According to r²SCAN+rVV10, C10H14BrN3O2 in Cc has a minimum H–O interatomic distance of 0.97 angstrom, a minimum H–N interatomic distance of 1.04 angstrom, a minimum C–H interatomic distance of 1.08 angstrom, a minimum C–N interatomic distance of 1.33 angstrom and a minimum H–Br interatomic distance of 2.30 angstrom.
At the r2SCAN level, trigonal CsAm(SO$_{4}$)$_{2}$ in P$\bar{3}$, #147 shows a minimum S–O interatomic distance of 1.45 angstrom, a minimum Am–O interatomic distance of 2.34 angstrom and a minimum Cs–O interatomic distance of 3.27 angstrom.